Calculated properties

Within r²SCAN, cubic Ba2ZnMoO6 (Fm-3m, No. 225) is found to have a ΔEf of -2.6 eV/atom. Within GGA-PBEsol, Be3Al2Si6O18 (P6/mcc) is found to have a ΔEf of -2.9 eV/atom. Experiment gives it a formation enthalpy of -9007 kJ/mol, or -3.2188 eV/atom (beryl, 298 K).